First-principles data

Crystal; Symmetry; Theory; Result; experiment
K2CuP; Cmcm, #63; r2SCAN+rVV10; "ρ 2.82 g/cc; E_hull (compound itself excluded from the hull) -30 meV atom⁻¹; cohesive energy Ec 2.81 eV atom⁻¹"; -
Zn2Si2AsP3; C2, #5; DFT (r2SCAN); "ρ 3.77 g/cc; E_hull (compound itself excluded from the hull) 4 meV atom⁻¹; cohesive energy Ec 3.53 eV atom⁻¹"; -
HfCuGe; I4/mmm, #139; DFT (r2SCAN); "ρ 10.96 g/cc; E_hull (compound itself excluded from the hull) -54 meV atom⁻¹; cohesive energy Ec 5.26 eV atom⁻¹; N(EF) 0.24 per eV per atom"; -
K2Al2O(OH)6; Aea2, #41; DFT (r2SCAN); "ρ 2.19 g/cc; E_hull (compound itself excluded from the hull) -7 meV atom⁻¹; cohesive energy Ec 4.43 eV atom⁻¹"; K2Al2O(OH)6 (orthorhombic): density = 2.13 g/cm³
LiNbO3-type FeInO3; -; r2SCAN+U; "ρ 6.40 g/cc; E_hull (compound itself excluded from the hull) 35 meV atom⁻¹"; -
NiAs-type cobalt monoarsenide; -; r2SCAN+rVV10; "ρ 8.33 g/cc; E_hull (compound itself excluded from the hull) 37 meV atom⁻¹; cohesive energy Ec 4.21 eV atom⁻¹; N(EF) 0.49 per eV per atom"; CoAs (Pnma): density = 8.22 g/cm³ (300 K)
HfZnGe2; P4/nmm, #129; DFT (r2SCAN); "ρ 9.56 g/cc; E_hull (compound itself excluded from the hull) 6 meV atom⁻¹; cohesive energy Ec 4.25 eV atom⁻¹; N(EF) 0.15 per eV per atom"; -
Zr5H8; I4/m, #87; DFT-PBEsol; "ρ 5.80 g/cc; E_hull (compound itself excluded from the hull) 18 meV atom⁻¹; N(EF) 0.28 per eV per atom"; -